CsK2Li3Se3O12 [Imm2, no. 44]
functional: r2SCAN+D3(BJ)-ATM
remark: doubtful: the cell and its end members may not have kept one structure
energy of mixing from CsLiSeO4 and KLiSeO4 in the F-43m structure: -3.771 meV/atom